DFT results

* Cl replacing one Si atom in the outermost atomic layer of the Si-terminated (112) surface of tetragonal MoSi₂, off-site relaxation of Cl: r2SCAN+rVV10 on rescaled rev-vdW-DF2 geometries (remark: the same calculation in rev-vdW-DF2 missed its lab check on pure metals) incorporation energy of Cl in place of Si (Cl supplied by gaseous HCl minus ½ H₂, displaced atom going to crystalline Si) -0.16 eV, segregation energy ΔE_seg referenced to a like site 4.4 Å beneath the surface (negative values favour this site) -4.20 eV
* Ni/Si-terminated NiSi(111) with one Ni atom 0.5 Å below the surface replaced by C, lattice constants ordered b < a < c, carbon displaced from the site upon relaxation: r2SCAN+rVV10 on rescaled rev-vdW-DF2 geometries (remark: the same calculation in rev-vdW-DF2 missed its lab check on pure metals) energy of substituting carbon from gaseous CH₄ less 2 H₂ for nickel, with the removed atom going to ferromagnetic solid nickel 3.37 eV, segregation energy ΔE_seg referenced to a like site 4.0 Å beneath the surface (negative values favour this site) -0.83 eV
* single chlorine solute atom on a substitutional site 4.2 Å below the (0001) surface of ruthenium: r2SCAN+rVV10 on rescaled rev-vdW-DF2 geometries (remark: the same calculation in rev-vdW-DF2 missed its lab check on pure metals) incorporation energy of Cl in place of Ru (Cl supplied by gaseous HCl minus ½ H₂, displaced atom going to crystalline Ru) 4.53 eV
* O_W in W(110) (site depth 2.2 Å), off-site relaxation of O: r2SCAN+rVV10 on rescaled rev-vdW-DF2 geometries (remark: the same calculation in rev-vdW-DF2 missed its lab check on pure metals) substitution energy of O for W (O referenced to gas-phase H₂O minus H₂, W to solid W) 3.30 eV, segregation energy ΔE_seg referenced to a like site 4.4 Å beneath the surface (negative values favour this site) -0.12 eV